La2Pt2CuAuZn4 (P-4m2, #115), +1.5% uniaxial strain along [110] by r2SCAN => mean transverse strain -0.700 %
V4Cr (R-3m, #166), -1% uniaxial strain along [0001] by r2SCAN => mean transverse strain 0.419 %
Ti3NbC2N2 (R3m), -4.5% uniaxial strain along [11-20] by r2SCAN => mean transverse strain 1.108 %
cadmium silicon phosphide (CdSiP2) (I-42d, #122), -2.4% uniaxial strain along [110] by HSE06 => mean transverse strain 0.702 %
Fe5Pt4Ni (P4/mmm), -1.5% uniaxial strain along [001] by PBEsol => mean transverse strain 0.476 %
LiBSe2 (I-42d, #122), -1.5% uniaxial strain along [001] by HSE06 => mean transverse strain 0.549 %
Nb7Co6 (R-3m), +1.5% uniaxial strain along [11-20] by r2SCAN => mean transverse strain -0.382 %
Nb7Ge (I4/mmm, #139), +1.5% uniaxial strain along [110] by r2SCAN => mean transverse strain -0.581 %
Y5N (R-3m, #166), -0.75% uniaxial strain along [1-100] by r2SCAN => mean transverse strain 0.179 %
chalcopyrite-type zinc tin antimonide, +1.6% uniaxial strain along [110] by r2SCAN => mean transverse strain -0.393 %
wurtzite InSb (P63mc), +1.2% uniaxial strain along [0001] by r2SCAN => mean transverse strain -0.199 %
Pt8Al (I4/mmm, #139), -1% uniaxial strain along [001] by r2SCAN => mean transverse strain 0.423 %
Zr4Pd5In (P4/mmm), +1% uniaxial strain along [110] by r2SCAN => mean transverse strain -0.406 %
GeSc4Se7 (P-3m1, #164), +2.25% uniaxial strain along [11-20] by r2SCAN+rVV10 => mean transverse strain -0.535 %
Al5PAs4 (R-3m, #166), +3.6% uniaxial strain along [0001] by r2SCAN => mean transverse strain -0.831 %
α-lead(II) oxide (P4/nmm, #129), -2% uniaxial strain along [110] by r2SCAN+rVV10 => mean transverse strain 0.826 %